Calculated properties

Within MACE-MPA-0 (machine-learned potential), PtNi2Ga (I-4m2) (at 10 GPa) is found to have a volume of 12.2 Å³/atom.

Nb1 Ni1 Pt2 (I4/mmm) (on the lattice of HfPt2Ni) was studied in GGA-PBEsol, where its bulk modulus equals 220 GPa.